DFT results

| Compound | Symmetry | System | Method | Remark | Result |
|---|---|---|---|---|---|
| elementary step AlBrCl3* → AlBrCl2* + Cl* at the Al/Sc-terminated (111) surface of Al3Sc | - | - | RPBE//rev-vdW-DF2 | - | forward activation barrier from the adsorbed reactant 0.39 eV |
| the gas-phase dissociative ionization e⁻ + SH(NEt2) → SH + NEt2⁺ (rearranged) + 2 e⁻ | - | - | ωB97M-V//ωB97X-D3(BJ) | not checked against measurements | thermochemical threshold Eth(0 K) 7.60 eV |
| bare CoSi2(111), ending in a Si-Co-Si trilayer | - | C atom (bonded to H and 2 C, and to Co of the surface; one of 2 alike) of intact adsorbed CpH, coverage 0.91 per nm² | r2SCAN on r2SCAN+rVV10 geometries | - | Bader effective charge of carbon in the ground state -0.18 e; C Bader charge (core-hole state, incl. hole charge) -1.23 e; Bader electrons gained by the adsorbate upon core-hole creation (overestimates the charge transfer) 0.79 |
| gaseous N,N'-diisopropyl-N'',N''-dimethylguanidine (Hguan) | - | C atom (bonded to H, N and 2 C; C-N 1.47 Å, C-C 1.52 to 1.53 Å), isolated molecule | r2SCAN ΔSCF on r2SCAN+rVV10 geometries | - | C 1s core ionization energy (vacuum-level reference, calibrated using one measured peak) 291.47 eV; C 1s BE shift from C with 4 bonded H neighbors in CH4 vapor 0.63 eV; C 1s initial-state shift vs. C bound to 4 H in CH4(g) 1.74 eV; C 1s final-state shift (screening part only) vs. C bonded to 4 H in CH4(g) -1.11 eV |
| amorphous In-Ga-Zn oxide (In:Ga:Zn = 2:3:1) | - | O atom (bonded to 1 In and 2 Ga; 3.29 Å from the defect) at interstitial H (charge -1; as H on metal; nearest metals Zn at 1.6 Å, Ga at 1.9 Å, Zn at 2.3 Å, Ga at 2.8 Å and Ga at 3.0 Å) | DFT-r2SCAN | such values missed their lab check; a learned potential made the glass; usually not the lowest form at this charge | C_Q(¹⁷O) 4.03 MHz; electric field gradient asymmetry parameter 0.70 |
| monoclinic β polymorph of Ga2O3 (C2/m) with Ga-site Ta doping (site fraction 4.17%, dopant density 1.6×10²¹/cm³) | - | periodic array of neutral dopants, site beside 6 O, at the undoped r2SCAN lattice, no spin-orbit coupling | TASK on r2SCAN geometries | not checked against measurements; dopant states pin the Fermi level, so the carrier count is an estimate | rms electron–impurity matrix element times supercell volume at momentum transfer 0.67 Å⁻¹, 1.21 eV from the band edge 26 eV Å³ |
| diamond-cubic Ge (Fd-3m) with 3.12% of its atoms replaced by Te (1.4×10²¹ cm⁻³) | - | periodic array of neutral dopants, at the undoped r2SCAN lattice, no spin-orbit coupling, conduction band edge taken at L | DFT-r2SCAN | not checked against measurements | ΔE_VBM (doped minus undoped, host cores aligned) -0.195 eV; remaining spectral weight at the top of the valence band 94 %; percentage contribution of tellurium to the valence band maximum (VBM) 4.9 %; change in CBM energy due to doping, with the host atom cores as reference -0.183 eV; spectral weight retained by the conduction band edge 97 %; Te contribution to the conduction band minimum 3.7 % |
| isolated Cu adatom on single-layer WSe2 | - | - | r2SCAN+rVV10 | - | adatom–Se bond length (shortest) at the most stable site 2.36 angstrom; vertical adatom height in the most favourable adsorption site, referenced to the clean surface's outermost atom 1.34 angstrom; Bader charge at the lowest-energy site 0.23 e; adatom local spin magnetic moment, magnitude, by Hirshfeld analysis at the energetically most favorable site 0.40 μB |
| gaseous InH(OH)2 | - | name: hydridodihydroxoindium | ωB97M-V//ωB97X-D3(BJ) | - | E(cation//rearranged cation) − E(cation//neutral) -3.60 eV |
| α-cristobalite SiO2(101) with 4.9 single silanols per nm² | - | C atom (in C4H11N2, which has no bond to the surface; bonded to 3 H and C) of reacted N,N'-dimethylacetamidine (turned into C4H11N2 (with H from the slab, with no bond to the surface)), coverage 0.61 per nm² | r2SCAN ΔSCF on r2SCAN+rVV10 geometries | its lab check passed, but had no case like this; other products may be lower | C 1s binding energy (referenced to the vacuum level of the adsorbate-free surface, calibrated to one measured line) 291.64 eV |
| Si(110) covered with hydrogen except at the reacting site | - | band of the rock of SiH2 bonded to Ge and Si (mixed with the rock of SiH3 bonded to Si; one mode per cell) at the reacting site after the step Si2H6(g) → Si2H5* + H* (at two bonded surface atoms (bare Ge and bare Ge)), 1.3 nm² cell | r2SCAN+rVV10 | not checked against measurements; this method's intensities are noisy on Si and Ge, and weak ones by twofold or more; the product may have lower forms; less sure, as it couples to atoms that were held | IR intensity per cell with the field normal to the surface 0.5 km/mol |
| wurtzite AlN | P63mc | Si on N's site, charge +1, spin 1, about Cs symmetry | DD-PBE0 on HSE06 geometries | - | spin population summed over all Al atoms 0.46 electrons; spin population summed over all N atoms 0.58 electrons; spin population summed over all Si atoms 0.96 electrons |
| non-crystalline In–Ga–Zn oxide with [In]:[Ga]:[Zn] = 1:2:1 | - | In atom (bonded to 5 O; 3.06 Å from the defect) at an O vacancy (charge 0; the missing O was bonded to 1 In and 2 Ga; nearest metals In at 1.6 Å, Ga at 1.7 Å, Ga at 2.9 Å, In at 3.1 Å and Zn at 3.4 Å) | DFT-r2SCAN | not checked against measurements; a learned potential made the glass; includes a lasting rearrangement of the glass; with the core hole its sign may differ | initial-state In 1s core-level binding energy shift relative to the In average in the defect-free film 0.47 eV; ΔEB(In 1s, initial state) with respect to the same site in the defect-free cell -0.05 eV |
| hydrogen transfer from adsorbed Ta(NH2)Cl4 to the N-terminated ε-TaN(10-11) surface to form adsorbed Ta(NH)Cl4 | - | - | rev-vdW-DF2 | this method missed its lab check; a bond is so stretched that an adsorbate may be little more than its pieces; a lower path, on which other bonds change too, may exist; the barrier may be far too high, as the path may not begin at the reactant's lowest pose | forward activation barrier from the adsorbed reactant 1.44 eV |
| hydroxylated m-ZrO2(-111), bridging OH coverage 4.5 nm⁻² | - | bis(cyclopentadienyl)dimethylhafnium adsorbed, 1.33 nm² cell | r2SCAN+rVV10 | includes a rearrangement of the surface | adsorption-induced dipole moment per cell, positive if its positive end points away from the surface 0.38 e Å; ZPE correction to the adsorption energy 0.05 eV; entropy change on adsorption (harmonic approximation, 250 °C, 1 bar) -194 J/(mol K) |
| gaseous IrCp(NCMe)⁺ | - | doublet, cation of: (acetonitrile)(cyclopentadienyl)iridium | ωB97X-D3(BJ) | - | Ir partial atomic charge (Hirshfeld) 0.31 e; Hirshfeld charge on the Cp ligand 0.37 e; Hirshfeld charge on the acetonitrile ligand 0.32 e; Hirshfeld Nα − Nβ for the Ir atom 0.66; Hirshfeld ρ_spin(Cp) 0.25; Hirshfeld spin population on the acetonitrile ligand 0.09 |
| tetragonal (P42/nmc) ZrO2 with La on 18.8% of the cation sites and compensating vacancies on 4.69% of the O sites | - | stress-free, one quasi-random Zr26La6O61 cell | DFT-PBEsol | the same calculation in r2SCAN+rVV10 missed its lab check; the tetragonal cell is distorted, and is tetragonal only on average; nearer to cubic than to tetragonal | energy referenced to the monoclinic P2_1/c phase -88.0 meV per formula unit |
| m-hafnium oxide | - | Au in an interstitial position (Au(i)), in the lowest form on its migration path | DFT-PBEsol | a rival form or path lies close; not checked against measurements | relaxation volume in charge state +3 with the Fermi level at the valence band maximum 13.1 Å3; relaxation volume ΔV_rel of the +3 charge state, Fermi energy at the conduction band edge 17.6 Å3 |
| reaction Ru(cyclo[CCHCHCHCHCH])(tmm)* → Ru(tmm)* + cyclo[CCHCHCHCHCH]* on Ru(0001) | - | tmm: trimethylenemethane | rev-vdW-DF2 | this method puts whole depositions too far uphill | reaction energy at infinite separation of the adsorbed species 0.62 eV |
| CuAl2 | I4/mcm | Ru on Al's site | DFT-r2SCAN | not checked against measurements | solution energy of Ru relative to bulk Ru and bulk Al -0.03 eV |
| silicon nitride wet-etch step in which aqueous HF with H3PO4 breaks the Si-N bond of the model cluster SiF3-N(SiH3)2 | - | 3 further explicit waters, etchant at 1 mol/L, its parts already together, associative path | ωB97M-V/SMD//B3LYP-D4 | this method missed its lab check | electronic energy of the reactant complex relative to the isolated reactants -33.2 kJ mol⁻¹; Eel(TS1) − Eel(separated reactants) for Si–F bond formation with H transfer -27.3 kJ mol⁻¹; first-intermediate (adduct) electronic energy relative to the free reactants -66.4 kJ mol⁻¹; relative electronic energy of TS2 (2 H transfers, separated reactants as zero) -30.5 kJ mol⁻¹; E_elec rel. to isolated reactants (2nd intermediate, adduct) -62.7 kJ mol⁻¹; TS3 electronic energy referenced to the free reactants (Si-O bond-forming step) -55.5 kJ mol⁻¹ |
| bare Ru(0001) versus amorphous SiO2 with 4.1 OH per nm² | - | initial uptake of dicobalt hexacarbonyl tert-butylacetylene with no inhibitor, precursor at 10 Pa | transition-state theory on r2SCAN+rVV10 (no better than guessing on published processes) | this method missed its lab check on sticking probabilities; first steps on ideal surfaces, not a film's selectivity; one patch of a glass that a learned potential made; the limits are for a further step that takes 1 s or no time; the slab has a lower form; this approach missed its lab check on selectivity; uptake on Ru(0001) may be too high; uptake on SiO2 may be too low | log10 uptake-rate ratio, Ru(0001) over SiO2, at 150 °C (lower bound) 12.2; log10 uptake-rate ratio, Ru(0001) over SiO2, at 250 °C (lower bound) 11.2; upper end of the range of log10(rate on Ru(0001) / rate on SiO2) for uptake at 150 °C 14.8; upper end of the range of log10(rate on Ru(0001) / rate on SiO2) for uptake at 250 °C 12.8 |
| FeOF2⁺ → FeOF⁺ + F (gas phase) | - | - | ωB97M-V//ωB97X-D3(BJ) | not checked against measurements; a ground state's spin is unsure; spin-contaminated | dissociation energy (T = 0 K) 2.53 eV |
| B82-AlZr2 | - | - | RPBE//rev-vdW-DF2 | not checked against measurements | temperature-dependent free energy of formation evaluated at 200 °C in the harmonic approximation -0.335 eV atom⁻¹; temperature-dependent free energy of formation evaluated at 300 °C in the harmonic approximation -0.331 eV atom⁻¹; temperature-dependent free energy of formation evaluated at 400 °C in the harmonic approximation -0.327 eV atom⁻¹ |
| the reaction CH* → C* + H* on Ni/Si-terminated NiSi(111) | - | - | harmonic transition-state theory on optB88-vdW//rev-vdW-DF2 | the same calculation in rev-vdW-DF2 missed its lab check on barriers; the surface itself rearranges | common logarithm of the rate constant of the back reaction in s⁻¹ per site, at 300 °C and unit coverages 1.8 |
| amorphous Ga-Zn mixed oxide with a molar Ga-to-Zn ratio of 2:1 | - | O atom (neighbours Ga at 1.90 Å (which has 4 O), Ga at 1.92 Å (4 O), Zn at 2.02 Å (4 O), Zn at 2.23 Å (5 O); 2.69 Å from the defect) at an O vacancy holding one H (charge +1; as H on metal; the missing O was bonded to 2 Ga and 1 Zn; nearest metals Ga at 1.8 Å, Zn at 2.2 Å, Ga at 2.8 Å, Ga at 3.1 Å and Ga at 3.3 Å) | DFT-r2SCAN | such values missed their lab check; a learned potential made the glass | C_Q(¹⁷O) 2.45 MHz; electric field gradient asymmetry parameter 0.49 |
| non-crystalline In–Ga–Zn oxide with [In]:[Ga]:[Zn] = 3:1:2 | - | Zn atom (bonded to 4 O; 1.86 Å from the defect) at an O vacancy (charge +2; the missing O was bonded to 2 In and 2 Zn; nearest metals Zn at 1.9 Å, In at 2.2 Å, In at 2.3 Å, Zn at 2.5 Å and In at 3.6 Å) | DFT-r2SCAN | such values missed their lab check; a learned potential made the glass | ⁶⁷Zn C_Q 32.9 MHz; electric field gradient asymmetry parameter 0.69 |
| InGaZnO4 (IGZO) | P2/m | vanadium substitutional on Ga, Ga and Zn ordered in rows, charge +1, spin 1/2, about Cs symmetry, nucleus: O with 1 V at 1.92 Å and 3 In at 2.21 to 2.29 Å, 1.92 Å from the atom with the most spin | DD-PBE0 on HSE06 geometries | - | ¹⁷O isotropic hyperfine coupling constant 2.52 MHz; oxygen-17 anisotropic hyperfine constant b, defined by A∥ = a + 2b -4.44 MHz; CQ(¹⁷O) -1.14 MHz; atomic spin population (Voronoi partitioning) 0.019 electrons |
| HfO2:Al (Pca2₁, 18.8% cation-site substitution, 4.69% of O sites vacant for charge balance) | - | stress-free, one quasi-random Hf26Al6O61 cell | r2SCAN+rVV10 | not checked against measurements; the polar phase is strongly distorted | calculated energy band gap (counting any defect levels) 4.42 eV |
| Si2N2O | Cmc21 | Bi on Si's site, charge +1, atom: N with 2 Si at 1.73 Å and 1 Bi at 2.03 Å, 2.0 Å from the defect | HSE06 ΔSCF on r2SCAN geometries | such values missed their lab check | N 1s core-level binding energy shift from the defect-free crystal 1.00 eV |
| amorphous Si3N4 bearing 4.3 fluorine atoms and 4.3 NH groups per square nanometer | - | reaction N-H* + MoCl5 → N-MoCl4* + HCl, 1.16 nm² cell, gas at 10 Pa | transition-state theory on rev-vdW-DF2//r2SCAN+rVV10 | not checked against measurements; its edge-sharing tetrahedra may be unusually reactive; one patch of a glass that a learned potential made; the slab has a lower form | Arrhenius activation energy for desorption of the gaseous product at 250 °C 0.31 eV; log10 of the rate coefficient for desorption of the gaseous product in s⁻¹ at 250 °C 11.8 |
| gaseous Rh(iPr-amd)(CO)2 | - | name: dicarbonyl(N,N'-diisopropylacetamidinato)rhodium | binary-encounter-Bethe (BEB) theory on Hartree-Fock orbitals with an ωB97M-V threshold | not checked against measurements; Hartree-Fock's electronic state may differ from DFT's | maximum total electron-impact ionization cross section 33.9 Å²; electron energy at the ionization cross section maximum 82 eV |